compound, symmetry, system, method, remark, ΔE relative to the R-3 ordered structure (67% unlike pairs) [meV/atom]
Ag2TeCl6, R3, "ordering with R3 symmetry, 33% of pairs unlike", rev-vdW-DF2, doubtful: a label or description may not fit the structure that was computed, 49.26